AgCuAu2Sn2(1 0 0) surface (Immm), 6.1 Å thick film; PW91; work function φ 4.17 eV
Mg2LaNi(0 0 1) surface (Cmcm), 4.1 Å thick film; LDA; work function φ 3.39 eV